Simulation summary

When B<sub>2</sub>PN in Cm, No. 8 is calculated with r2SCAN meta-GGA (remark: doubtful: it includes the strain energy of another functional's geometry), the energy of mixing ΔE<sub>mix</sub> (reference states: BN and BP, both in space group P63mc) is 430.5 meV atom⁻¹.